With LAK on r2SCAN geometries, we obtain for an O atom (bonded to 1 In and 3 Ga at 1.95 to 2.33 Å) in amorphous indium gallium oxide with an atomic In:Ga ratio of 1:1 (defect-free, quenched sample 5) (remark: such values missed their lab check; a learned potential made the glass) a quadrupole coupling C_Q of ¹⁷O of 2.58 MHz. With binary-encounter-Bethe (BEB) theory on G0W0 levels//ωB97X-D3(BJ), we obtain for gaseous GaHBr (name: bromohydridogallium) (remark: this method missed its lab check) a peak total electron-impact ionization cross section of 8.22 Å². Calculations on Sc_{Mg}-Vac_{Mg} in magnesium oxide (charge +2, spin 3/2, about C2v symmetry, nucleus: Mg with 6 O at 2.03 to 2.20 Å, 4.78 Å from the atom with the most spin, mean of 2 alike) with DD-PBE0 on HSE06 geometries yield a quadrupole coupling eQVzz/h of ²⁵Mg of 4.06 MHz and a net spin on the atom (in its Voronoi cell) of 0.005 electrons. Calculations on an O atom (neighbours Ga at 1.82 Å (which has 4 O), In at 2.06 Å (5 O), In at 2.12 Å (6 O)) in amorphous In-Ga oxide (In:Ga = 1:2) (defect-free, quenched sample 6, 1 eV broadening, energy scale calibrated to ZnO's measured peak) with LAK with a full core hole on r2SCAN geometries (remark: not checked against measurements; a learned potential made the glass) yield a peak cross-section of the O K-edge absorption (the only peak) of 1.00 Mb.